Simulation summary

RhSi in P2<sub>1</sub>3, no. 198, native Rh interstitial; RPBE + transition-state theory with r2SCAN vibrations (remark: the same calculation in r2SCAN missed its lab check on diffusion in compounds); log10 of the defect's own diffusion coefficient in cm²/s at 300 °C -10.8
SiTi in Pnma, no. 62, Ti vacancy; PBEsol + transition-state theory with r2SCAN vibrations (remark: the same calculation in r2SCAN missed its lab check on diffusion in compounds); log10 of the defect's own diffusion coefficient in cm²/s at 300 °C (along c) -31.7
silicon vacancy defect on the (010)-oriented surface of CrB-type ZrSi terminated by Si atoms, ideal cut, lowest-energy termination; PBEsol + transition-state theory with r2SCAN vibrations (remark: the same calculation in r2SCAN missed its lab check on pure metals' adatoms); log10 of the defect's own diffusion coefficient in cm²/s at 300 °C (along [001]) -20.2; log10 of the surface mass-transport diffusivity δD in cm³/s at 100 °C (along [001], stoichiometric crystal) -59.7; log10 of the surface mass-transport diffusivity δD in cm³/s at 300 °C (along [001], stoichiometric crystal) -42.3; log10 of the surface mass-transport diffusivity δD in cm³/s at 400 °C (along [001], stoichiometric crystal) -37.5
Cu adatom on Al-terminated θ-CuAl2(110), top atoms shifted to the lowest form found in the cut's own cell; r2SCAN + transition-state theory with r2SCAN vibrations (remark: this method missed its lab check on pure metals' adatoms); log10 of the defect's own diffusion coefficient in cm²/s at 300 °C (along [1-11]) -8.0; log10 of the surface mass-transport diffusivity δD in cm³/s at 100 °C (along [1-11], stoichiometric crystal) -26.1; log10 of the surface mass-transport diffusivity δD in cm³/s at 300 °C (along [1-11], stoichiometric crystal) -20.7; log10 of the surface mass-transport diffusivity δD in cm³/s at 400 °C (along [1-11], stoichiometric crystal) -19.2
Mo<sub>5</sub>Si<sub>3</sub> in I4/mcm, no. 140, Si vacancy; RPBE + transition-state theory with r2SCAN vibrations (remark: the same calculation in r2SCAN missed its lab check on diffusion in compounds; a lower path may exist); log10 of the defect's own diffusion coefficient in cm²/s at 300 °C (in the basal plane) -46.0
Ni adatom on Si-terminated fluorite NiSi2(311), ideal cut, lowest-energy termination; r2SCAN + transition-state theory with r2SCAN vibrations (remark: this method missed its lab check on pure metals' adatoms; its lowest form is Ni on Si's site plus Si adatom; a lower path may exist; a lower form of the defect may exist; this ideal face wouldn't be stable in equilibrium); log10 of the defect's own diffusion coefficient in cm²/s at 300 °C (along [0-11]) -9.2
ZrAl in Cmcm, Al vacancy; PBEsol + transition-state theory with r2SCAN vibrations (remark: the same calculation in r2SCAN missed its lab check on diffusion in compounds); log10 of the defect's own diffusion coefficient in cm²/s at 300 °C (along a) -18.0
Al<sub>3</sub>Zr in Pm-3m, no. 221, Al vacancy; r2SCAN + transition-state theory with r2SCAN vibrations (remark: this method missed its lab check on diffusion in compounds); log10 of the defect's own diffusion coefficient in cm²/s at 300 °C -10.8
AlZr<sub>3</sub> in Pm-3m, no. 221, native Zr interstitial; r2SCAN + transition-state theory with r2SCAN vibrations (remark: this method missed its lab check on diffusion in compounds; its lowest form is Zr on Al's site plus Al interstitial); log10 of the defect's own diffusion coefficient in cm²/s at 300 °C -8.9
Ca adatom on a CrB-type CaSi(010) surface whose outermost layer is calcium, ideal cut, lowest-energy termination; r2SCAN + transition-state theory with r2SCAN vibrations (remark: this method missed its lab check on pure metals' adatoms; uses lower magnetic states in which it wasn't relaxed); log10 of the defect's own diffusion coefficient in cm²/s at 300 °C (along [001]) -6.1; log10 of the surface mass-transport diffusivity δD in cm³/s at 100 °C (along [001], stoichiometric crystal) -36.4; log10 of the surface mass-transport diffusivity δD in cm³/s at 300 °C (along [001], stoichiometric crystal) -27.0; log10 of the surface mass-transport diffusivity δD in cm³/s at 400 °C (along [001], stoichiometric crystal) -24.3
ScSi in Cmcm, no. 63, native Sc interstitial; RPBE + transition-state theory with r2SCAN vibrations (remark: the same calculation in r2SCAN missed its lab check on diffusion in compounds); log10 of the defect's own diffusion coefficient in cm²/s at 300 °C (along a) -8.0
Ca monovacancy on C15 Al<sub>2</sub>Ca(100) with Ca termination, ideal cut, lowest-energy termination; r2SCAN + transition-state theory with r2SCAN vibrations (remark: this method missed its lab check on pure metals' adatoms; this ideal face wouldn't be stable in equilibrium); log10 of the defect's own diffusion coefficient in cm²/s at 300 °C (along the faster of two perpendicular surface axes) -14.3
single Si vacancy at the mixed Pd/Si-terminated Pd<sub>2</sub>Si(11-21) surface (Fe<sub>2</sub>P type), top atoms shifted to the lowest form found in the cut's own cell; PBEsol + transition-state theory with r2SCAN vibrations (remark: the same calculation in r2SCAN missed its lab check on pure metals' adatoms; the vibrations may not be converged with the k-points; a lower path may exist; may depend on the cell's size; the crystal distorts easily, so it may depend on the cell; may be far off, as the crystal is nearly unstable; an unusually large prefactor, for which the harmonic approximation is untested); log10 of the defect's own diffusion coefficient in cm²/s at 300 °C (along [11-2]) -20.5; log10 of the surface mass-transport diffusivity δD in cm³/s at 100 °C (along [11-2], stoichiometric crystal) -52.4; log10 of the surface mass-transport diffusivity δD in cm³/s at 300 °C (along [11-2], stoichiometric crystal) -36.8; log10 of the surface mass-transport diffusivity δD in cm³/s at 400 °C (along [11-2], stoichiometric crystal) -32.4
PdSi in Pnma, no. 62, native Pd interstitial; RPBE + transition-state theory with r2SCAN vibrations (remark: the same calculation in r2SCAN missed its lab check on diffusion in compounds); log10 of the defect's own diffusion coefficient in cm²/s at 300 °C (along c) -13.7
TiSi2 in Fddd, Si vacancy, with a the shortest axis and c the longest; r2SCAN + transition-state theory with r2SCAN vibrations (remark: this method missed its lab check on diffusion in compounds); log10 of the defect's own diffusion coefficient in cm²/s at 300 °C (along c) -8.7
the Rh adatom on Rh-terminated Pnma Rh2Si(100), ideal cut, lowest-energy termination; r2SCAN + transition-state theory with r2SCAN vibrations (remark: this method missed its lab check on pure metals' adatoms; a lower path may exist); log10 of the defect's own diffusion coefficient in cm²/s at 300 °C (across [010]) -14.8; log10 of the surface mass-transport diffusivity δD in cm³/s at 100 °C (across [010], stoichiometric crystal) -36.4; log10 of the surface mass-transport diffusivity δD in cm³/s at 300 °C (across [010], stoichiometric crystal) -26.9; log10 of the surface mass-transport diffusivity δD in cm³/s at 400 °C (across [010], stoichiometric crystal) -24.2
CaSi<sub>2</sub> in R-3m, no. 166, V_Ca-V_Si divacancy; PBEsol + transition-state theory with r2SCAN vibrations (remark: the same calculation in r2SCAN missed its lab check on diffusion in compounds); log10 of the defect's own diffusion coefficient in cm²/s at 300 °C (in the basal plane) -7.2
Si vacancy on the Nb/Si-terminated (11-20) surface of C40 NbSi<sub>2</sub>, ideal cut, lowest-energy termination; PBEsol + transition-state theory with r2SCAN vibrations (remark: the same calculation in r2SCAN missed its lab check on pure metals' adatoms; its lowest form is Si vacancy plus Si on Nb's site plus Nb on Si's site; this ideal face wouldn't be stable in equilibrium); log10 of the defect's own diffusion coefficient in cm²/s at 300 °C (along [001]) -17.8; log10 of the surface mass-transport diffusivity δD in cm³/s at 100 °C (along [001], stoichiometric crystal) -52.4; log10 of the surface mass-transport diffusivity δD in cm³/s at 300 °C (along [001], stoichiometric crystal) -36.9; log10 of the surface mass-transport diffusivity δD in cm³/s at 400 °C (along [001], stoichiometric crystal) -32.6
Al<sub>3</sub>Pd<sub>2</sub> in P-3m1, no. 164, Al_Pd-V_Pd pair; RPBE + transition-state theory with r2SCAN vibrations (remark: the same calculation in r2SCAN missed its lab check on diffusion in compounds; a lower path may exist); log10 of the defect's own diffusion coefficient in cm²/s at 300 °C (along c) -21.0
Al<sub>6</sub>Re in Cmcm, no. 63, Re vacancy; RPBE + transition-state theory with r2SCAN vibrations (remark: the same calculation in r2SCAN missed its lab check on diffusion in compounds; a lower path may exist; may not be converged with the cell's size); log10 of the defect's own diffusion coefficient in cm²/s at 300 °C (along b) -35.6
Al<sub>3</sub>Ti in I4/mmm, no. 139, Al vacancy, D022 structure; r2SCAN + transition-state theory with r2SCAN vibrations (remark: this method missed its lab check on diffusion in compounds); log10 of the defect's own diffusion coefficient in cm²/s at 300 °C (in the basal plane) -10.0
the Si adatom on Si/Ta-terminated CuAl2-type Ta2Si(101), ideal cut, lowest-energy termination; RPBE + transition-state theory with r2SCAN vibrations (remark: the same calculation in r2SCAN missed its lab check on pure metals' adatoms; this ideal face wouldn't be stable in equilibrium; the path runs obliquely to this direction); log10 of the defect's own diffusion coefficient in cm²/s at 300 °C (along [-1-11]) -19.0
AuAl in P21/m, Au on Al's site paired with one Al vacancy, cell with β = 92°; RPBE + transition-state theory with r2SCAN vibrations (remark: the same calculation in r2SCAN missed its lab check on diffusion in compounds; a lower path may exist); log10 of the defect's own diffusion coefficient in cm²/s at 300 °C (across (001)) -9.0
RuSi in Pm-3m, no. 221, Ru_Si-V_Si pair; RPBE + transition-state theory with r2SCAN vibrations (remark: the same calculation in r2SCAN missed its lab check on diffusion in compounds; uses lower magnetic states in which it wasn't relaxed); log10 of the defect's own diffusion coefficient in cm²/s at 300 °C -17.1